DFT results

We ran PBEsol on HSE06 geometries on a fluorine–calcium defect pair (F_O–Ca_Y) in cubic yttrium sesquioxide (charge +1, spin 1/2, on the Y site with 6 O at a mean 2.28 Å, about C1 symmetry, nucleus: Y with 6 O at 2.16 to 2.55 Å, 2.55 Å from the atom with the most spin) (remark: the isotropic part lacks core polarization) and found that its A_iso(⁸⁹Y) is 6.29 MHz and its anisotropic ⁸⁹Y hyperfine parameter b (A∥ = a + 2b) is -1.25 MHz.